Simulation summary

1. NbW3Se7Te (P3m1), +1.5% uniaxial strain along [1-100]: r2SCAN+D3(BJ) D(E) averaged from about 0.4 eV below to about 0.4 eV above E$_{F}$ 0.248 states/eV per atom, energy difference ΔE with respect to the unstrained lattice 2.093 meV per atom, uniaxial stress (+ tensile, − compressive) 2.155 GPa